DFT results

With r2SCAN meta-GGA, we obtain for orthorhombic Al$_3$Pt$_4$Sc$_2$ in Cmce, #64 a density of states at the Fermi level with spin-orbit coupling of 0.41 per eV per atom and a cohesive energy including spin-orbit coupling of 5.57 eV per atom.

With r2SCAN meta-GGA, we obtain for Nb12Rh3Ir in Pmmm an average imaginary part of the interband relative permittivity (800–2500 nm) of 68.

Calculations on orthorhombic AuPdHf in Cmmm, #65 with r2SCAN meta-GGA yield an average net Bader charge per Hf atom of 1.86 e, an average net Bader charge per Pd atom of -0.86 e and an average net Bader charge per Au atom of -1.00 e.

With r2SCAN meta-GGA, we obtain for tetragonal Ga$_2$In$_2$Zn in P4/mbm, #127 a calculated band-gap energy of 0.00 eV.